Ti2GeO [Cmmm] / DFT-PBEsol / cell length a: 5.456 Å / b lattice parameter: 7.312 Å / lattice parameter c: 2.815 Å / density: 5.451 g cm⁻³ / average nearest-neighbor distance ⟨dNN⟩: 2.152 Å
β-germanium telluride / DFT-PBE / cell length a: 6.017 Å / density: 6.106 g cm⁻³ / average nearest-neighbor distance ⟨dNN⟩: 3.008 Å [experimental value: a = 6.01 Å (β, rock-salt, high-temperature phase, stable above 630-700 K), density = 6.16 g/cm³ (cubic, 298 K)]